Computed values

According to HSE06, Zr4Pd4In2BiSb (I-4) has a ΔHf of -0.86 eV atom⁻¹. According to r2SCAN+rVV10, Pb incorporated on the In sublattice in InGaAl2P4 (Amm2) (substituted fraction x = 1/4) has a ΔE_sub of 2.00 eV.